* Al2 Hf1 Zn1 in No. 123: PET-OMat-S (machine-learned potential) mean atomic volume 17 Å³ per atom
* ordered AlP₀.₆As₀.₄ in No. 160, biaxial ε_∥ = +1.2%, (0001) plane: r2SCAN meta-GGA (remark: without LO-TO splitting) highest optical phonon frequency at Γ 466 1/cm
* Fe1 Ga1 Mn2 in No. 216, biaxial ε_∥ = -2%, (001) plane: r2SCAN meta-GGA mean atomic volume 12 Å³ per atom
* CsK3H4 in I4/mmm: PET-OMat-S+D3(BJ) (machine-learned potential) B_0 14 GPa
* Na2AcYS4 in P2/m, at 4.5 GPa: HSE06 hybrid DFT calculated minimum direct band gap 3.217 eV
* 1T-palladium ditelluride: rev-vdW-DF2 (remark: without LO-TO splitting) highest optical phonon frequency at Γ 179 1/cm
* BeCuAgGeTe4 in I-4: DFT (PBEsol) lowest optical-branch frequency at the BZ center (negative for an imaginary mode) 45.63 1/cm
* LuAl in Pm-3m, -0.8% uniaxial strain along [001]: DFT (PBEsol) (remark: without LO-TO splitting) highest optical phonon frequency at Γ 241 1/cm
* Sr4As2N in I4/mmm: PET-OMat-S (machine-learned potential) G_H 21.76 GPa, VRH Young's modulus 55.81 GPa, elastic constant C11 66.23 GPa, elastic constant C12 31.75 GPa, elastic constant C13 28.31 GPa, elastic constant C33 76.00 GPa
* In1 O3 Sb1 in No. 160: r2SCAN meta-GGA cell parameter a 5.967 angstrom, lattice parameter c 7.700 angstrom, ρ 5.972 g/cm^3, mean nearest-neighbour (NN) spacing 2.019 angstrom
* Al2 In1 O6 Y1 in No. 148: DFT-LDA CBM effective mass 0.39 mₑ
* Ga3 N1 P2 in No. 44, biaxial ε_∥ = -0.8%, (001) plane: MS-PBEl mean atomic volume 17 Å³ per atom
* Cd4SSeTe2 in R3m: DFT (PBEsol) lowest optical-branch frequency at the BZ center (negative for an imaginary mode) 23.41 1/cm, average κ_L at 300 K 3.258 W/m·K, lattice contribution to the thermal conductivity normal to the c axis at 300 K 3.570 W/m·K, directionally averaged lattice thermal conductivity at 300 K without isotope scattering 3.304 W/m·K
* C1 Si6 Sn3 in No. 44: DFT (PBEsol) formation energy 0.4 eV per atom
* Si4 Ta1 V1 in No. 8, fixed TaNbSi₄ cell: WC average DOS within approximately ±0.2 eV of the Fermi level 0.650 states/eV per atom
* HfTaNb2Ge2 in I4mm: HSE06 hybrid DFT formation energy -0.6 eV per atom
* C1 Ga1 Mn1 Ta1 in No. 164: DFT (PBEsol) transverse wave speed c_T in a polycrystalline solid 3.290 km s⁻¹, elastic Debye temperature θ_D 468.3 K
* Ge5 S1 Se2 Te2 in No. 160, biaxial ε_∥ = +2%, (0001) plane: optB86b-vdW mean atomic volume 25 Å³ per atom
* As1 Ba1 Ge1 Rh2 in No. 42: r2SCAN meta-GGA cell parameter a 5.790 angstrom, b lattice parameter 5.792 angstrom, ρ 7.530 g/cm^3, mean nearest-neighbour (NN) spacing 2.634 angstrom, average distance from As to its 4 nearest neighbors 2.428 angstrom
* B1 Nb1 O4 in No. 216: DFT (PBEsol) B_0 133 GPa
* C1 Ga1 Ta1 Ti1 in No. 164: MACE-MPA-0 (machine-learned potential) (remark: without LO-TO splitting) highest optical phonon frequency at Γ 580 1/cm
* ordered Mo₀.₅W₀.₅N in No. 187: HSE06 hybrid DFT average DOS within approximately ±0.2 eV of the Fermi level 0.552 states/eV per atom, average electron speed at the Fermi level 5.038 10⁵ m/s
* ordered Ba₀.₂₅Sr₀.₇₅S in No. 123: evGW@r2SCAN calculated minimum direct band gap 4.520 eV
* Cd1 S4 Te2 Zn5 in No. 8: WC (remark: doubtful: it includes the strain energy of another functional's geometry) formation energy -0.6 eV per atom